{"formula": "VOsP", "sg": "Pnma", "xc": "DFT (r2SCAN)", "largest atomic magnetic moment [μB]": 1.65, "volume magnetization μ_0M [T]": 0.00, "Fermi-level spin polarization magnitude [%]": 0.0, "energetic preference for ferromagnetism over the lowest-lying alternative ordering [meV per magnetic atom]": -88}